Computed values

compound  space group  case  functional  remark  result
(110) ordered W0.5Mo0.5Al surface  P4mm, tetragonal  slab thickness = 11.4 Å  HSE03+SOC  -  average DOS within approximately ±0.2 eV of the Fermi level 0.376 states/eV per atom
MgHfCuZn  F-43m  -  HISS  -  average DOS within approximately ±0.2 eV of the Fermi level 0.302 states/eV per atom; mean magnitude of the group velocity on the Fermi surface 8.453 10⁵ m/s
(010) GaZn5Ca6 surface  Cmmm, orthorhombic  slab thickness = 7.6 Å  r2SCAN+SOC  doubtful  average DOS within approximately ±0.2 eV of the Fermi level 0.795 states/eV per atom
TiW4  I4/m  (110) surface, 10.0 Å film  DFT (PBEsol)  -  average DOS within approximately ±0.2 eV of the Fermi level 0.900 states/eV per atom
(110) CuPt5W4 surface  P4/mmm, tetragonal  slab thickness = 7.7 Å  HSE06 hybrid DFT  -  average DOS within approximately ±0.2 eV of the Fermi level 0.502 states/eV per atom
PtHfSr  P4/nmm, tetragonal  -  DFT-LDA  -  average DOS within approximately ±0.2 eV of the Fermi level 0.859 states/eV per atom
(100) Mn2ZrB2 surface  I4/mmm, tetragonal  slab thickness = 6.7 Å  r2SCAN meta-GGA  -  average DOS within approximately ±0.2 eV of the Fermi level 0.386 states/eV per atom; electron spin polarization in an energy window around E_F -18.01 %; largest local spin magnetic moment μ_spin 3.575 μB
CoAuIn2Sb2  -  (11-20)-oriented slab, thickness ≈ 9 Å, indices referred to the ordered cell, Ag substituted for the outermost In  DFT (PBEsol)  -  average DOS within approximately ±0.2 eV of the Fermi level 0.717 states/eV per atom; electron spin polarization in an energy window around E_F -17.57 %; largest local spin magnetic moment μ_spin 0.810 μB
(100) InNi2Lu2 surface  P4/mbm, tetragonal  slab thickness = 10.8 Å  HSE06 hybrid DFT  doubtful  average DOS within approximately ±0.2 eV of the Fermi level 0.409 states/eV per atom
YPtGa4  Cmcm  (110) surface, 4.1 Å film  r2SCAN meta-GGA  doubtful  average DOS within approximately ±0.2 eV of the Fermi level 0.460 states/eV per atom
Co5Si  P4/mmm  (110) surface, 3.6 Å film  HSE06 hybrid DFT  doubtful: the cells may be in different spin or electronic states, so their differences needn't come from the stated change  average DOS within approximately ±0.2 eV of the Fermi level 0.211 states/eV per atom; electron spin polarization in an energy window around E_F 10.17 %; largest local spin magnetic moment μ_spin 2.179 μB
(001) FeLa3C3 surface  Cmcm, orthorhombic  slab thickness = 10.9 Å  r2SCAN meta-GGA  -  average DOS within approximately ±0.2 eV of the Fermi level 0.528 states/eV per atom; electron spin polarization in an energy window around E_F 4.18 %; largest local spin magnetic moment μ_spin 1.516 μB
Ca4Mg  I4/m  (101) surface, 11.1 Å film  DFT (PBEsol)  -  average DOS within approximately ±0.2 eV of the Fermi level 1.255 states/eV per atom
(001) Cu6Pd5Fe surface  Immm, orthorhombic  slab thickness = 17.2 Å  DFT (PBEsol)  -  average DOS within approximately ±0.2 eV of the Fermi level 0.651 states/eV per atom; electron spin polarization in an energy window around E_F -39.56 %; largest local spin magnetic moment μ_spin 3.160 μB
(0001) Rh4FeSi2 surface  R-3m, rhombohedral  slab thickness = 6.6 Å  HSE06 hybrid DFT  -  average DOS within approximately ±0.2 eV of the Fermi level 0.412 states/eV per atom; electron spin polarization in an energy window around E_F -55.06 %; largest local spin magnetic moment μ_spin 3.641 μB
Co8Ir  I4/mmm, tetragonal  -  r2SCAN meta-GGA  -  average DOS within approximately ±0.2 eV of the Fermi level 0.721 states/eV per atom; electron spin polarization in an energy window around E_F -61.58 %; arithmetic mean of the Voigt and Reuss shear moduli 102.8 GPa; Young's modulus (Voigt–Reuss–Hill average) 265.5 GPa; second-order elastic constant C11 392.8 GPa; second-order elastic constant C12 76.90 GPa
RuWGe2  Fm-3m, cubic  -  HSE06 hybrid DFT  -  average DOS within approximately ±0.2 eV of the Fermi level 0.975 states/eV per atom; mean magnitude of the group velocity on the Fermi surface 4.170 10⁵ m/s
(100) CoScBN surface  P4/nmm, tetragonal  slab thickness = 8.2 Å  DFT (PBEsol)  -  average DOS within approximately ±0.2 eV of the Fermi level 0.468 states/eV per atom
Au2Pd6Zr  C2/m, monoclinic  -  HSE06 hybrid DFT  -  average DOS within approximately ±0.2 eV of the Fermi level 0.256 states/eV per atom
ZnAuPd3  C2/c, monoclinic  -  r2SCAN meta-GGA  -  average DOS within approximately ±0.2 eV of the Fermi level 0.424 states/eV per atom
Cu2AgMg  -  (100)-oriented slab, approximately 10 Å in thickness, {110}-oriented with respect to the parent tetragonal axes  SOGGA  -  average DOS within approximately ±0.2 eV of the Fermi level 0.428 states/eV per atom
(100) CuPdPtHf surface  I-4m2, tetragonal  slab thickness = 9.9 Å  DFT (PBEsol)  -  average DOS within approximately ±0.2 eV of the Fermi level 0.666 states/eV per atom
(11-20) AlAg5 surface  P-3m1, trigonal  slab thickness = 8.7 Å  rev-vdW-DF2  doubtful  average DOS within approximately ±0.2 eV of the Fermi level 0.375 states/eV per atom
ZrSc2O  P63/mmc, hexagonal  -  vdW-DF3-opt1  -  average DOS within approximately ±0.2 eV of the Fermi level 0.829 states/eV per atom
AlNi2Mg  Fm-3m, cubic  -  DFT (PBEsol)  -  average DOS within approximately ±0.2 eV of the Fermi level 0.559 states/eV per atom; mean magnitude of the group velocity on the Fermi surface 5.830 10⁵ m/s
FeNb6As2  P-62m, hexagonal  -  HSE06 hybrid DFT  -  average DOS within approximately ±0.2 eV of the Fermi level 0.553 states/eV per atom
(010) InPdBa surface  C2/m, monoclinic  slab thickness = 9.5 Å  r2SCAN meta-GGA  -  average DOS within approximately ±0.2 eV of the Fermi level 0.662 states/eV per atom
tantalum dihydride (TaH2)  -  (111)-oriented slab, ~10 Å thick, outermost H replaced by N  MS-B86bl  -  average DOS within approximately ±0.2 eV of the Fermi level 0.414 states/eV per atom
(010) Ga2Ag5Ba surface  Immm, orthorhombic  slab thickness = 7.5 Å  r2SCAN+D4  doubtful  average DOS within approximately ±0.2 eV of the Fermi level 0.458 states/eV per atom
Sn3Pd2RhYLa2  Amm2, orthorhombic  -  HSE06 hybrid DFT  -  average DOS within approximately ±0.2 eV of the Fermi level 0.327 states/eV per atom
HfZrAuAg  P4mm  -  SCAN+rVV10  -  average DOS within approximately ±0.2 eV of the Fermi level 0.501 states/eV per atom; mean magnitude of the group velocity on the Fermi surface 4.740 10⁵ m/s
RhIr3  -  (0001)-oriented slab, ~11 Å thick, outermost Ir replaced by Cu  DFT (PBEsol)  -  average DOS within approximately ±0.2 eV of the Fermi level 1.148 states/eV per atom